* YPdAu4 (space group F-43m, cubic): SG4 average volume per atom 18.5 Å^3/atom
* Sc4CoAg3 (space group P4/mmm, tetragonal), uniaxially strained by +1.2% along [001]: EV93 N(E) within ~0.2 eV of E_F 0.817 states/eV per atom, DOS spin polarization near E_F 1.88 %, largest local spin magnetic moment μ_spin 0.968 μ_B
* C22H17N (space group C2): rVV10 calculated lowest direct band-gap energy E_dir 2.718 eV
* V3Cr4 (space group R-3, rhombohedral), at p = 2.5 GPa: DFT (r2SCAN) calculated energy band gap 0.00 eV